Relaxed structures from a DFT study of the gas-phase protolysis Al(CH3CH(CH3)O)(CH3O)(CH3) + CH3OH → Al(CH3CH(CH3)O)(CH3O)2 + CH4

They can include metastable forms and fragments. Learned potentials proposed many of the starting structures.

A free molecule (1 Al, 5 C, 13 H and 3 O atoms, singlet), relaxed in ωB97X-D3(BJ):
22
pbc="F F F"
Al 0.761 -0.25 0.341
C -2.54 -0.348 -0.294
H -2.748 -0.962 0.596
H -1.931 -0.94 -0.998
H -3.499 -0.112 -0.783
C -1.798 0.925 0.102
H -2.433 1.504 0.797
C -1.473 1.8 -1.106
H -0.847 1.242 -1.822
H -2.392 2.116 -1.625
H -0.928 2.703 -0.789
O -0.612 0.605 0.815
C 1.967 -1.627 -1.787
H 2.346 -1.103 -2.682
H 2.81 -1.768 -1.087
H 1.612 -2.624 -2.103
O 0.907 -0.897 -1.211
C 2.158 -0.036 2.771
H 1.272 0.522 3.123
H 3.04 0.62 2.872
H 2.304 -0.905 3.437
O 2.024 -0.467 1.436

The reactants' complex (1 Al, 6 C, 17 H and 3 O atoms, singlet), relaxed in ωB97X-D3(BJ):
27
pbc="F F F"
Al -0.098 0.741 0.778
C 0.796 1.411 2.372
H 0.35 2.358 2.721
H 1.863 1.617 2.179
H 0.749 0.692 3.207
C 2.247 -0.64 -0.876
H 2.49 0.266 -0.295
H 1.756 -0.325 -1.811
H 3.197 -1.137 -1.129
C 1.325 -1.567 -0.083
H 1.849 -1.858 0.85
C 0.996 -2.837 -0.86
H 0.325 -3.482 -0.272
H 0.488 -2.581 -1.805
H 1.908 -3.409 -1.097
O 0.123 -0.908 0.254
C -0.697 1.678 -1.805
H -0.817 0.602 -2.046
H 0.109 2.07 -2.455
H -1.631 2.194 -2.1
O -0.408 1.902 -0.455
C -3.075 0.818 0.714
H -2.989 1.885 0.948
H -3.092 0.691 -0.378
H -3.987 0.403 1.167
O -1.922 0.172 1.284
H -1.855 -0.755 0.994
